WC predicts that Pb3K2P [R-3m, #166] (remark: doubtful: it includes the strain energy of another functional's geometry) has a mixing energy relative to KPb2 and KP2 in the Fd-3m structure of -19.91 meV atom⁻¹.